Computed values

ωB97X-D3(BJ) gives the gas-phase oxidative addition Pt(CH3)2(cod) + PH3 → PtH(CH3)2(PH2)(cod) (cod: 1,5-cyclooctadiene) (remark: a species has a lower, rearranged form; the path may end in a higher isomer of the product) a r_P–H (broken bond, product geometry) of 4.02 angstrom, a P-H Mayer BO (cleaved bond, product) of 0.11, a new Pt–P bond length in the product of 2.44 angstrom, a BO_Mayer(Pt–P) of the new bond in the product of 0.83, a new Pt–H bond length in the product of 1.60 angstrom and a BO_Mayer(Pt–H) of the new bond in the product of 0.73.